Formula; System; Theory; Remark; Segregation energy from a substitutional site in bulk Mo (negative if bound) (most stable site) [eV]
Al impurity at the bcc-Mo Σ11(113)[1-10] STGB; solute coverage of one atom per 0.99 nm²; r²SCAN; this method missed its lab check; -0.47